Calculated properties

pyrite IrO2 | r²SCAN | density of states within about 0.4 eV of the Fermi level 0.620 states/eV per atom
strontium titanium tantalum oxide Sr2TiTaO6 (P4/mmm, tetragonal), Sr-site Bi, dopant: Bi, 25% | SCAN | density of states within about 0.4 eV of the Fermi level 0.358 states/eV per atom
CSi3 (R-3m, rhombohedral), C-site N, 1/8 substitution | GFN1-xTB (tight binding) | density of states within about 0.4 eV of the Fermi level 0.199 states/eV per atom
hafnium tantalum aluminum carbide HfTaAlC (P-3m1, trigonal), neutral Ta antisite on the Al site, simulation box of 32 atoms | r²SCAN | density of states within about 0.4 eV of the Fermi level 0.369 states/eV per atom
Hf (Cmcm), under +0.75% of biaxial strain in the (10-10) plane | LDA | density of states within about 0.4 eV of the Fermi level 0.926 states/eV per atom
ordered Hf0.5Zr0.5Si (P21/c, monoclinic) | PBE | density of states within about 0.4 eV of the Fermi level 0.288 states/eV per atom
ruthenium iridium oxide Ru3IrO8 (Pmmm, orthorhombic), O-site N (site 2 of 4), dopant: N, 12.5% | PBE | density of states within about 0.4 eV of the Fermi level 0.599 states/eV per atom
NbW2S3Se3, sheet | GFN1-xTB (tight binding) | density of states within about 0.4 eV of the Fermi level 0.446 states/eV per atom
ZrTa2C3 (C2/m) | PBEsol | density of states within about 0.4 eV of the Fermi level 0.291 states/eV per atom
hafnium titanium carbide Hf2TiC3 (P2/m, monoclinic), Ti-site Mo, 1/4 substitution | PBEsol | density of states within about 0.4 eV of the Fermi level 0.232 states/eV per atom
ordered Hf0.2Zr0.8Se2 (R-3m, rhombohedral) | GFN1-xTB (tight binding) | density of states within about 0.4 eV of the Fermi level 1.052 states/eV per atom
rock-salt InN (Fm-3m), neutral In vacancy, 32-atom cell | PBE (remark: doubtful) | density of states within about 0.4 eV of the Fermi level 0.391 states/eV per atom